HSE06 hybrid DFT run on Al4 As1 Ga2 P5 [P3m1, No. 156], -4.5% biaxial strain in the (0001) plane, other dimensions held finished: calculated direct gap Eg,dir = 2.842 eV, median optical excitation energy = 5.961 eV, strain energy = 64.61 meV per atom, mean in-plane stress σ∥ (positive = tensile) = -11.88 GPa
SCAN0 run on Al10 As1 In2 P7 Sb4 [Cm, No. 8] finished: calculated direct gap Eg,dir = 1.611 eV
SevenNet-l3i5 (machine-learned potential) run on Cu2 Ir3 Zn3 [Immm, No. 71] finished: bulk modulus K = 181 GPa
LAK run on C1 Hf1 Ru3 [Pm-3m, No. 221], -0.8% biaxial strain in the (110) plane finished: density of states within about 0.2 eV of the Fermi energy = 0.256 states/eV per atom
HSE06+D3 run on At1 I3 Si1 [Pmn21, No. 31], at 6 GPa finished: calculated direct gap Eg,dir = 1.972 eV, direction-averaged hole mass mh (harmonic mean) = 0.591 m0
PBEsol+DMFT run on Ag3 Mn3 Se8 V1 [R-3m, No. 166] finished: maximum long-time d-shell magnetic moment in the paramagnetic phase = 3.790 Bohr magnetons, largest unscreened (instantaneous) d-shell local moment = 3.932 Bohr magnetons
GGA-PBEsol run on Co2 Rh3 [R-3m, No. 166] finished: net magnetic moment μ = 0.76 μB per atom
GGA-PBEsol run on Cr1 Mn1 O8 Sb2 [Cmmm, No. 65] finished: density of states within about 0.4 eV of the Fermi energy = 0.248 states/eV per atom, spin polarisation of the electronic states near the Fermi level = 58.51 %, maximum local spin moment = 3.044 Bohr magnetons
HSE06 hybrid DFT run on fluorite-type gold dialuminide, +4.5% shear strain between [001] and [110] finished: density of states within about 0.2 eV of the Fermi energy = 0.258 states/eV per atom, average band velocity magnitude at EF = 12.39 10⁵ m/s
TASK run on Cu5 Pd3 Ru1 [Imm2, No. 44] finished: density of states within about 0.2 eV of the Fermi energy = 0.596 states/eV per atom, spin polarisation of the electronic states near the Fermi level = -53.93 %, maximum local spin moment = 2.036 Bohr magnetons
GGA-PBEsol run on Mg2ZrCu [Cmcm] finished: density of states within about 0.2 eV of the Fermi energy = 0.766 states/eV per atom, energy difference ΔE with respect to the I4/mmm phase = 81.58 meV per atom
WC run on Ta5Sb [P-62m] (remark: doubtful: it includes the strain energy of another functional's geometry) finished: E_form = 0.18 eV per atom